DFT results

interstitial O near the interface of amorphous HfO2 on amorphous InGaZn4O7, 5.1 Å into the amorphous InGaZn4O7 from interface 2, bonded to 2 Ga + 2 Zn at charge 0, bonded to 2 Ga + 2 Zn at charge -2
functional: TASK
remark: one site in one model; the defect moves or rebonds away from this site; the same calculation in HSE06 missed its lab check
defect effective U parameter centered on charge state -1: -0.35 eV

near-interface V_Si in the Hf₀.₅Zr₀.₅O₂/SiO₂/Si(001) gate stack, at a depth of 1.7 Å in the Si from interface 1, between its upper (001) surface and SiO₂, site bound to 4 Si
functional: TASK
remark: one site in one model; a nearby site is lower; a lower state of another sort isn't counted; the defect moves or rebonds away from this site; includes a wider rearrangement of the stack; the same calculation in HSE06 missed its lab check
defect effective U parameter centered on charge state +1: -0.62 eV
defect effective U parameter centered on charge state 0: 2.48 eV

a Ga vacancy near the interface of Al2SiO5 on GaN(0001), 6.1 Å into the GaN from interface 1, the Ga face, (0001), of GaN against Al2SiO5, at a site bonded to 4 N
functional: HSE06
remark: one site in one model; a broken-symmetry spin state; this method missed its lab check
defect effective U parameter centered on charge state 0: 0.62 eV

interstitial hydrogen near the Al₂O₃/Ge(001) heterointerface, 0.3 Å into the Ge from interface 2, the lower (001) face of Ge against Al2O3, bonded to 1 O at charge +1, bonded to 1 O at charge -1
functional: TASK
remark: one site in one model; its rebonding leaves an atom further out short of a bond; the H stays a proton, with its electrons on the stack's own atoms; its depth differs with its charge; the same calculation in HSE06 missed its lab check
defect effective U parameter centered on charge state 0: -3.64 eV

single germanium vacancy near the boundary between SiO₂ and (001) Si₀.₅Ge₀.₅ pseudomorphically strained to silicon, 6.2 Å deep in Si₀.₅Ge₀.₅ from interface 2, site coordinated by 2 Ge and 2 Si
functional: r2SCAN
remark: one site in one model; not converged with the cell's size; the same calculation in HSE06 missed its lab check
defect effective U parameter centered on charge state 0: 0.37 eV
defect effective U parameter centered on charge state -1: 0.31 eV

substitutional C on the Si site near the SiO₂/4H-SiC(112̄0) interface, 0.9 Å into 4H-SiC from interface 1, site bonded to 3 C + 1 O
functional: HSE06
remark: one site in one model; this method missed its lab check
defect effective U parameter centered on charge state +1: 0.13 eV
defect effective U parameter centered on charge state 0: 3.38 eV
defect effective U parameter centered on charge state -1: 0.31 eV

vacant As site near the interface of Al₂O₃ with As-terminated GaAs(001), 3.6 Å into the GaAs from interface 1, the upper As-terminated (001) face of GaAs against Al2O3, at a site bonded to 4 Ga
functional: TASK
remark: one site in one model; includes a wider rearrangement of the stack; the defect moves or rebonds away from this site; not converged with the cell's size; the same calculation in HSE06 missed its lab check
defect effective U parameter centered on charge state 0: 0.11 eV

near-interface O_i at the GaN(0001)/Al₂O₃ interface, 0.0 Å into the GaN from interface 2, the N face, (000-1), of GaN against Al2O3, bonded to 3 Ga at charge +2, bonded to 3 Al at charge -2
functional: HSE06
remark: one site in one model; includes a wider rearrangement of the stack; the defect moves or rebonds away from this site; not converged with the cell's size; its depth differs with its charge; this method missed its lab check
defect effective U parameter centered on charge state 0: 1.47 eV

substitutional zirconium (Zr_Al) near the interface in an amorphous ZrO₂-on-Al₂O₃ stack, both layers amorphous, at a depth of 0.8 Å in amorphous Al₂O₃ from interface 1, 5-fold coordinated by O
functional: r2SCAN
remark: one site in one model; includes a wider rearrangement of the stack; not converged with the cell's size; the same calculation in HSE06 missed its lab check
defect effective U parameter centered on charge state 0: 0.06 eV

a Ga vacancy near the interface of SiO2 on GaN(1-100), 3.4 Å into the GaN from interface 2, at a site bonded to 4 N
functional: r2SCAN
remark: one site in one model; the defect moves or rebonds away from this site; a broken-symmetry spin state; the same calculation in HSE06 missed its lab check
defect effective U parameter centered on charge state +2: -0.21 eV
defect effective U parameter centered on charge state +1: -0.12 eV

interstitial-type O defect near the boundary of non-crystalline HfO₂ on non-crystalline InGaZnO₄, 4.5 Å from interface 2 in a-InGaZnO₄, bonded to 2 O for q = +2 and to 1 In + 2 Zn for q = -2
functional: TASK
remark: one site in one model; not converged with the cell's size; its depth differs with its charge; the same calculation in HSE06 missed its lab check
defect effective U parameter centered on charge state 0: 0.14 eV

O interstitial in amorphous InGaZnO₄, at a site where it rests at charge 0 as a peroxide ion, with O bonded to Ga at 2.05 Å, and O bonded to In at 2.15 Å, In at 2.21 Å, In at 2.65 Å
functional: r2SCAN
remark: a learned potential made the glass; not checked against measurements, and a related check on crystals missed; a single hole may be bound too weakly; one site in one model; includes a lasting rearrangement of the glass
effective U of the defect: -0.13 eV

interstitial H near the interface of non-crystalline SiO₂ on β-Ga₂O₃(2̄01), 1.6 Å inside a-SiO₂ from interface 2, coordinated by 1 O (q = +1) or 1 Ga (q = -1)
functional: HSE06
remark: one site in one model; the H stays a proton, with its electrons on the stack's own atoms; not converged with the cell's size; its depth differs with its charge; this method missed its lab check
defect effective U parameter centered on charge state 0: -3.81 eV

interstitial-type O defect near the boundary of non-crystalline HfO₂ on non-crystalline In₂O₃, charge-dependent bonding (+2: 1 In + 1 O, -2: 3 In), 2.3 Å within a-In₂O₃ from interface 2
functional: TASK
remark: one site in one model; the defect moves or rebonds away from this site; not converged with the cell's size; its depth differs with its charge; the same calculation in HSE06 missed its lab check
defect effective U parameter centered on charge state 0: 0.68 eV
defect effective U parameter centered on charge state -1: -0.08 eV

an O vacancy near the interface of orthorhombic HfO2(100) on amorphous SiO2, 4.5 Å into the orthorhombic HfO2 from interface 1, at a site bonded to 3 Hf
functional: HSE06
remark: one site in one model; this method missed its lab check
defect effective U parameter centered on charge state 0: 1.28 eV
defect effective U parameter centered on charge state -1: -0.32 eV

a Mo vacancy near the interface of amorphous SiO2 on monolayer MoS2, 3.1 Å into the monolayer MoS2 from interface 1, at a site bonded to 6 S
functional: r2SCAN+rVV10
remark: one site in one model; a broken-symmetry spin state; the same calculation in HSE06 missed its lab check
defect effective U parameter centered on charge state +1: 0.60 eV

hydrogen interstitial (H_i) in the vicinity of the Si(001)–SiO₂ interface (structural model 2), 1.3 Å from interface 1 into the Si, q = +1: bonded to 2 Si, q = -1: bonded to 1 Si
functional: HISS
remark: one site in one model; the same calculation in HSE06 missed its lab check
defect effective U parameter centered on charge state 0: 0.55 eV

interstitial hydrogen near the HfO₂/Ge(001) heterointerface, 0.1 Å into the Ge from interface 2, the lower (001) face of Ge against HfO2, bonded to 1 O at charge +1, bonded to 1 O at charge -1
functional: HSE06
remark: one site in one model; includes a wider rearrangement of the stack; the H stays a proton, with its electrons on the stack's own atoms; its depth differs with its charge; this method missed its lab check
defect effective U parameter centered on charge state 0: -1.91 eV